First-principles data

Lu(NH3)Br3 in P-1 by r²SCAN+rVV10 -> mean Bader charge on lutetium atoms 2.07 e, mean Bader charge on nitrogen atoms -1.26 e, mean Bader charge on hydrogen atoms 0.43 e, mean Bader charge on bromine atoms -0.70 e
Sr3Pt2Ga3 in Cmcm by r2SCAN meta-GGA -> formation enthalpy -0.8 eV/atom
RbTlCaBr4 in I4mm by r²SCAN+rVV10 -> basal-plane hole effective mass 6.1 m₀, hole effective mass along the c axis 2.0 m₀
Mo2P3 in C2/m by r2SCAN meta-GGA -> reflectance (λ = 450 nm) 42 %, reflectance (λ = 550 nm) 42 %, reflectance (λ = 633 nm) 45 %, reflectance (λ = 650 nm) 45 %